Within HSE06, KRbBi2S4 [C2] is found to have a calculated energy band gap of 2.4 eV.

Within r2SCAN+SOC, LaSc2Ga2 [I4/mmm] is found to have a calculated energy band gap of 0.0 eV.

zinc-blende BP [F-43m] was studied in DD-PBE0, where its calculated energy band gap equals 1.9 eV. In experiments on it, the band gap is 2.1 eV.

Al3P2Sb [I-4m2] (+2% biaxial strain in the (001) plane) was studied in HSEsol, where its calculated energy band gap equals 1.6 eV.

Ba2MgS2Br2 [I4/mmm] was studied in r2SCAN0, where its calculated energy band gap equals 4.4 eV.

Within HSE12s, Sc2Zr2SiGe3As4 [Fmm2] is found to have a calculated energy band gap of 0.0 eV.

Within HSE12, Cu2ZnSnS2Se2 [Fmm2] is found to have a calculated energy band gap of 1.2 eV.

ReIn [P6/mmm] (on the lattice of MnIn) was studied in HISS, where its calculated energy band gap equals 0.0 eV.

Within HSE06, CaHgI2 [R-3m] is found to have a calculated energy band gap of 4.1 eV.

In2GaAlN4 [P3m1] was studied in optB88-vdW, where its calculated energy band gap equals 0.5 eV.

CaAuAs [P-6m2] (+4.5% uniaxial strain along [1-100]) was studied in MN12-SX, where its calculated energy band gap equals 0.0 eV.

Within r2SCAN0, LuBrI2 [P21/m] (+1.5% biaxial strain in the (010) plane, other dimensions held) is found to have a calculated energy band gap of 4.5 eV.